Computed values

1. LaRh3B in Pm-3m, P dopant on a B site (P_B), 1 out of 8: AM05 (remark: doubtful) electronic DOS in a window of about ±0.4 eV centered on the Fermi energy 0.470 states/eV per atom
2. BeGeAsP in Pm, neutral Be-on-Ge antisite (site 2 of 2), 32-atom cell: PBE electronic DOS in a window of about ±0.4 eV centered on the Fermi energy 0.187 states/eV per atom
3. w-BN in P6_3mc, (11-20) face, t_film = 3.8 Å: PBE ionization energy 6.2 eV
4. GaAlN2 in P3m1, In substituting for Ga, 1 in 9: PBE0@PBE calculated widest gap in the density of states around EF 4.341 eV, calculated electronic gap between occupied and empty levels 4.341 eV